DFT results

We ran r²SCAN on a substitutional Tl impurity at the In site in Ag2 B1 In1 Se4 (I-4) (site fraction 1/4) and found that its energy of substitution is 1.09 eV.
We ran HSE06 on a substitutional P impurity at the O site (next to 2 Ca and 3 In) in Ca1 In2 O4 (Cmcm) (site fraction 1/16) and found that its energy of substitution is 6.32 eV.
We ran r²SCAN on a substitutional Pd impurity at the Au site in Au2 Cu1 Ti1 (P4/mmm) (site fraction 1/16) and found that its energy of substitution is -0.21 eV.
When a substitutional Au impurity at the Hf site in cotunnite HfO2 (Pnma) (site fraction 1/8) is calculated with HSE06 (remark: doubtful: the cell isn't fully relaxed), the energy of substitution is 13.52 eV.
When a substitutional Si impurity at the Ga site (next to 4 As) in Al4 As5 Ga2 Sb1 (R3) (site fraction 1/8) is calculated with PET-MAD-S 1.6+D3(BJ) (machine-learned potential), the energy of substitution is 0.83 eV.
When a substitutional As impurity at the Ti site in D019 Ti3Al (site fraction 1/18) is calculated with PBEsol, the energy of substitution is -0.76 eV.
We ran PET-OMat-S (machine-learned potential) on Cu substituting for Rh (13-fold site) in MoRh3Al2 (P4/mmm) (1 in 12) and found that its energy of substitution is 1.29 eV.
We ran PET-OMAD-S (machine-learned potential) on W substituting for Nb in Nb3Au (Pm-3n) (1 in 24) and found that its energy of substitution is 0.67 eV.
We ran PBEsol on a substitutional Al impurity at the Ti site (6-fold site) in Ti3C2Si MAX phase (site fraction 1/24) and found that its energy of substitution is 2.97 eV.
When a substitutional Cd impurity at the Hg site in Ag2 Hg1 I4 (I-42m) (site fraction 1/8) is calculated with PBEsol, the energy of substitution is -0.77 eV.
We ran r²SCAN+D3(BJ)-ATM on a substitutional Cl impurity at the N site in wurtzite AlN (P6_3mc) (site fraction 1/36) and found that its energy of substitution is 8.60 eV.
We ran PBEsol on a substitutional As impurity at the P site (next to 6 Cr and 3 Nb) in Cr1 Nb1 P1 (P31m) (site fraction 1/9) and found that its energy of substitution is 1.20 eV.